{"compound": "MnV2Se4", "space_group": "C2/m", "method": "r2SCAN meta-GGA", "bulk/shear modulus ratio": 1.68, "longitudinal acoustic velocity [km s⁻¹]": 4.58, "transverse speed of sound [km s⁻¹]": 2.64, "Debye sound velocity v_D [km s⁻¹]": 2.93, "Debye temp. [K]": 321, "κ_ph,min [W/mK]": 0.74}